DFT results

r2SCAN+rVV10 gives a short-circuited TiN(111)/Hf0.5Zr0.5O2(001)/TiN(111) capacitor with a polar Pca2_1 film and Ti-terminated electrodes (8 cation planes thick, ordered alloy, rock-salt TiN strained to fit the film, abrupt single-domain model, polarization counted from cubic fluorite, polarized from bottom to top, with one added H atom between cation planes 2 and 3 from the bottom, one per 79 Å², neutral cell) (remark: not checked against measurements; the defect may be spread over several sites; the film became distorted at an interface) a formation energy of the inserted hydrogen atom relative to H2 at 0 K, uncorrected of 0.82 eV, a defect-to-bottom-electrode electron transfer (Bader, electrode atoms only) of -0.95, a net electrons gained by the top electrode's host atoms from the defect (QTAIM) of 0.01 and a Bader charge of the added H of -0.61 e.